1. K2 O6 S3 (Pnma): r2SCAN meta-GGA electron–LO-phonon coupling constant α_e 11.6, hole polaron coupling constant (Froehlich alpha) 13.7, mean longitudinal optical phonon energy 30 meV
2. delafossite CuGaO2: r2SCAN meta-GGA hole Fröhlich polaron binding energy 127 meV, electron polaron binding energy (Fröhlich model) 54 meV
3. Al2 Cu2 Se1 Te3 (C2), hole carriers: r2SCAN+SOC maximum power factor per unit relaxation time (PF/τ) at 300 K 7.2 ×10¹⁰ W/(m K² s), maximum power factor per unit relaxation time (PF/τ) at 600 K 27 ×10¹⁰ W/(m K² s), maximum power factor per unit relaxation time (PF/τ) at 900 K 47 ×10¹⁰ W/(m K² s)
4. alpha-Li2MnSnS4: r2SCAN and HSE06 stiffness coefficient c11 64.8 GPa, stiffness coefficient c12 31.2 GPa, stiffness coefficient c13 25.9 GPa, stiffness coefficient c22 56.7 GPa, stiffness coefficient c23 24.7 GPa, stiffness coefficient c33 70.7 GPa
5. B5 Be6 Cs1 Na2 O15 (C2), conduction electrons: HSE06+SOC Seebeck coefficient at 600 K and a carrier concentration of 1e+18 cm⁻³ -510 μV K⁻¹, Seebeck coefficient at 600 K and a carrier concentration of 1e+19 cm⁻³ -314 μV K⁻¹, Seebeck coefficient at 600 K and a carrier concentration of 1e+20 cm⁻³ -136 μV K⁻¹
6. Sr2Cu3O5 (Cmmm): r2SCAN meta-GGA thermal expansion coefficient along the a axis at 300 K 9.5 ppm/K, linear thermal expansion coefficient α_b at 300 K 4.3 ppm/K, axial thermal expansivity α_c at 300 K 21.0 ppm/K
7. F2 Mo1 O2 (Pmc21), conduction electrons: HSE06+SOC Seebeck coefficient at 900 K and a carrier concentration of 1e+18 cm⁻³ -703 μV K⁻¹, Seebeck coefficient at 900 K and a carrier concentration of 1e+19 cm⁻³ -505 μV K⁻¹, Seebeck coefficient at 900 K and a carrier concentration of 1e+20 cm⁻³ -306 μV K⁻¹, Seebeck coefficient at 900 K and a carrier concentration of 1e+21 cm⁻³ -109 μV K⁻¹
8. As2 Ga1 K2 Na1 (Ibam), 300 K: r2SCAN+rVV10 frequency at 50% cumulative lattice thermal conductivity 44 cm⁻¹, frequency at 90% cumulative lattice thermal conductivity 123 cm⁻¹
9. CaZrO3 (Cmcm): r2SCAN meta-GGA (remark: without LO-TO splitting) highest phonon wavenumber at q = 0 (without LO–TO splitting) 719 cm⁻¹
10. Na2BaAl4Si4O16 (Iba2), at 300 K: r2SCAN meta-GGA cubic-to-harmonic force ratio in percent at classical thermal displacements 14, Γ_4ph as a percentage of Γ_total for heat-carrying phonons 15, tunnelling contribution as a percentage of thermal conductivity 32
11. In2 S8 Zn5 (I-4m2): r2SCAN meta-GGA √⟨u²⟩ per Cartesian component for Zn at 298 K 0.112 Å, √⟨u²⟩ per Cartesian component for In at 298 K 0.103 Å, √⟨u²⟩ per Cartesian component for S at 298 K 0.101 Å
12. Ca3As2P (P-62m): r2SCAN+rVV10 √⟨u²⟩ per Cartesian component for Ca at 0 K 0.051 Å, √⟨u²⟩ per Cartesian component for As at 0 K 0.043 Å, √⟨u²⟩ per Cartesian component for P at 0 K 0.052 Å